Computed values

rev-vdW-DF2 predicts that the reaction Ru(hfac)* + H* → Ru* + Hhfac* on Ru(0001) (Hhfac: hexafluoroacetylacetone (enol), hfac: hexafluoroacetylacetonate) (remark: the saddle is only one stage's, and another may be higher; the barrier may be far too high, as the path may not begin at the reactant's lowest pose; DFT didn't follow the whole path) has a transition-state Ru–O bond length for the bond being broken of 2.21 Å, a transition-state O–H distance for the bond being formed of 1.43 Å, a transition-state imaginary-mode wavenumber with immobile slab atoms, sign dropped of 1181 cm^-1, a q_Bader(ads) at the TS of -0.92 e and an E_ZPE(TS) − E_ZPE(IS) of -0.09 eV.